formula	symmetry	case	functional	remark	result
2H-silicon	-	(10-10) in-plane biaxial strain of -1%	spline MEAM (force field)	-	strain energy per atom 2.575 meV atom⁻¹; average in-plane stress (tensile positive) -2.029 GPa
ordered Hf0.5Ti0.5Si	Pmc2_1, no. 26	[100] axis strained uniaxially by +1.2%	PBEsol	-	electronic density of states near the Fermi level (within about 0.2 eV) 0.265 states/eV per atom; strain energy per atom 1.245 meV atom⁻¹; σ (uniaxial, tension positive) 2.407 GPa
Sc2Al2C2Ge	R3m, no. 160	-	SevenNet-0 (machine-learned potential)	-	formation energy -0.1 eV/atom
TiPtS2Se2	C2/m, no. 12	-	PBE+D3(BJ)	-	formation energy -0.8 eV/atom
In3Li5O4	C2/m, no. 12	-	MACE-MPA-0 (machine-learned potential)	doubtful: it relaxed to a cell whose proportions differ from the given one's by over 8%	G_VRH 19.78 GPa; VRH Young's modulus 52.70 GPa; Poisson's ratio (Voigt–Reuss–Hill average) 0.332; vL (polycrystal) 4.166 km/s; transverse elastic wave velocity in the polycrystal 2.087 km/s; Debye temperature from elastic constants 292.7 K
ZrSn3S4Se4	-	sheet	revPBE	doubtful	ionization energy 6.0 eV
ordered Ga0.375Al0.625As	P3m1, no. 156	(11-20) in-plane biaxial strain of +1.2%	r2SCAN	-	V/N 23 A^3/atom
Cs2CdPbCl6	Fm-3m, no. 225	-	PBEsol	-	directional harmonic mean hole mass ⟨1/mh*⟩⁻¹ 0.566 m₀; G_VRH 11.45 GPa; VRH Young's modulus 30.49 GPa; C11 58.67 GPa; C12 15.84 GPa